DFT results

Cl-exchanged α-quartz SiO2(0001) (9.7 geminal silanols per nm², 6.3 OH→Cl exchanges per nm²), one impact of a neutral 50 eV Ar atom, target at 0 K, bombarded at normal incidence, line of incidence 1.52 Å from Cl (0.7 Å above the surface) and 1.33 Å from O (2.2 Å deep), depth zero at the highest host atom, negative on the vacuum side; r2SCAN molecular dynamics (remark: one trajectory, not a mean); depth of the projectile (at 0.8 fs): -4.05 Å; depth of the projectile (at 5 fs): -3.40 Å; depth of the projectile (at 9.2 fs): -2.75 Å; depth of the projectile (at 13.4 fs): -2.11 Å; depth of the projectile (at 17.7 fs): -1.48 Å; depth of the projectile (at 22.2 fs): -0.87 Å
Si(100)-(2×1), with one H on each dimer atom, after adding 2.5 HCl per nm², one impact of a neutral 25 eV Ar atom, incidence ⊥ surface, H 0.89 Å off the incident axis at depth 0.8 Å, Si 0.40 Å off it at depth 2.1 Å, slab T = 0 K, depth from the top host atom (+ below, − above); r2SCAN molecular dynamics (remark: one trajectory, not a mean); depth of the projectile (at 35.1 fs): 1.12 Å; depth of the projectile (at 56.8 fs): 1.56 Å; depth of the projectile (at 131.9 fs): 1.53 Å; depth of the projectile (at 209.3 fs): 0.51 Å; depth of the projectile (at 296.5 fs): -1.26 Å; depth of the projectile (at 353.7 fs): -2.46 Å
bare W(110) surface, one impact of a neutral 50 eV Ar atom, incidence ⊥ surface, two top-layer W atoms 1.57 and 1.69 Å off the incident axis, slab T = 0 K, depth from the top host atom (+ below, − above); r2SCAN molecular dynamics (remark: one trajectory, not a mean); depth of the projectile (at 108.4 fs): -4.05 Å
fluorinated monoclinic HfO2(-111) surface with 18.3 F atoms per nm², one impact of a neutral 25 eV Ar atom, incident at 30° from the normal, on a line that passes 1.72 Å from F 1.0 Å above the top and 1.09 Å from Hf 0.5 Å below the top, slab at 0 K, depths below the host's highest atom, negative above it; r2SCAN molecular dynamics (remark: one trajectory, not a mean); depth of the projectile (at 34.3 fs): -1.22 Å; depth of the projectile (at 40.3 fs): -1.06 Å; depth of the projectile (at 63.5 fs): -1.23 Å; depth of the projectile (at 95.8 fs): -2.11 Å; depth of the projectile (at 149.5 fs): -3.85 Å; depth of the projectile (at 185.5 fs): -5.04 Å
bare Mo(110) surface, one impact of a neutral 50 eV Ar atom, projectile launched 75° from the normal, aimed to miss one top-layer molybdenum atom by 1.83 Å and another by 1.43 Å, 0 K substrate, depths taken from the highest host atom, negative above it; r2SCAN molecular dynamics (remark: one trajectory, not a mean); depth of the projectile (at 153.8 fs): -4.37 Å